Calculations on rhombohedral SrNi2(AsO4)2 [R-3, No. 148] with r2SCAN+U yield a theoretical electronic band gap with the voids filled by Li atoms of 2.02 eV.
Calculations on monoclinic Ag2HgGeTe3Se [Cm, No. 8] with HSE06+D3 yield a formation energy per atom of -0.1 eV/atom.
With DD-RSH-CAM with spin-orbit coupling, we obtain for KAgSe [P4/nmm] a theoretical bandgap of 2.0 eV.
Calculations on tetragonal ScRh2Sn2 [P4/nmm, No. 129] with r2SCAN meta-GGA yield a formation energy per atom of -0.5 eV/atom.
Calculations on orthorhombic Mg4TeSe2S [Pmn2_1, No. 31] with r2SCAN meta-GGA yield a cell volume per atom of 27 Å3/atom.
Calculations on hexagonal Ba2Mg6Ge3 [P-62m, No. 189] with r2SCAN meta-GGA yield a crystallographic density Dx of 3.66 g/cm³, a ΔE vs. competing phases of 49 meV atom⁻¹, a crystal binding energy relative to isolated atoms of 2.76 eV/atom and a N(EF) of 0.37 per eV per atom.
With r2SCAN meta-GGA, we obtain for orthorhombic PdHf15N8 [Imm2, No. 44] a cell volume per atom of 15 Å3/atom.
With r2SCAN meta-GGA, we obtain for tetragonal Pd2ThO4 [I4_1/a, No. 88] a shear modulus G of 56 GPa and a Young's modulus of 154 GPa.
Calculations on monoclinic SmHfF7 [P2_1/c, No. 14] with HSE06 hybrid DFT (remark: 4f levels left out) yield a theoretical bandgap of 9.4 eV.
Calculations on cubic GaP (start: r²SCAN) with G0W0 from r2SCAN yield a smallest direct quasiparticle gap from G0W0 on top of r2SCAN of 3.12 eV and an energy of the minimum direct gap above Eg in r²SCAN-based G₀W₀ of 0.75 eV. When it is measured, the smallest direct gap is 2.78 eV (zincblende, 300 K, at zone centre).
With r2SCAN meta-GGA, we obtain for bridgmanite (MgSiO3) [Pnma, No. 62] a crystallographic density Dx of 4.10 g/cm³, a ΔE vs. competing phases of 201 meV atom⁻¹ and a crystal binding energy relative to isolated atoms of 5.85 eV/atom. When it is measured, the density is 4.104 g/cm³ (perovskite).
With r2SCAN meta-GGA, we obtain for the hexagonal ScNi6Ge4(20-21) surface [P-6m2, No. 187] a r2SCAN E_ads(CO2, molecular) of -1.34 eV.